DFT (LDA) run on tantalum tungsten silicide (TaW3Si8) (Pmmm, #47), neutral V(Si) (next to 5 Si, 1 Ta and 4 W), 24-atom cell finished: density of states within about 0.4 eV of the Fermi energy = 0.324 states/eV per atom
r2SCAN+rVV10 run on CGe4Si7 (Cm, #8), Ga(Ge) (next to 2 Ge and 2 Si), 25% Ga finished: density of states within about 0.4 eV of the Fermi energy = 0.133 states/eV per atom
PBE+D3(BJ) run on GaCuI2Br2 (C2/m, #12) finished: density of states within about 0.4 eV of the Fermi energy = 0.368 states/eV per atom
BLYP run on TiHfSi3Ge (Cm, #8), neutral V(Si) (next to 1 Ge, 1 Si and 4 Ti), 24-atom cell finished: density of states within about 0.4 eV of the Fermi energy = 0.315 states/eV per atom
AM05 run on Nb-Cu-Al compound Nb2CuAl (Pmmm, #47), neutral Nb(Al), 32-atom cell finished: density of states within about 0.4 eV of the Fermi energy = 0.653 states/eV per atom
DFT-r2SCAN run on titanium silicide (TiSi) (Cmmm, #65), neutral V(Si), 32-atom cell finished: density of states within about 0.4 eV of the Fermi energy = 0.603 states/eV per atom
DFT-PBEsol run on Ti-Nb-Co compound TiNbCo4 (F-43m, #216) finished: density of states within about 0.4 eV of the Fermi energy = 1.445 states/eV per atom, DOS spin polarization near E_F = -5.89 %, largest atomic spin magnetic moment = 0.254 μ_B
DFT-PBEsol run on Pd4S (P-421c) finished: density of states within about 0.4 eV of the Fermi energy = 0.573 states/eV per atom